DFT results

Formula; Space group; Functional; Remark; Total energy with respect to the Pbca structure [meV/atom]
anatase TiO2; I41/amd; WC; doubtful: it includes the strain energy of another functional's geometry; -6.56
PdS2; P63/mmc; SCAN; doubtful: it includes the strain energy of another functional's geometry; 397.2
tetragonal HfO2; -; GGA-PBEsol; -; 35.55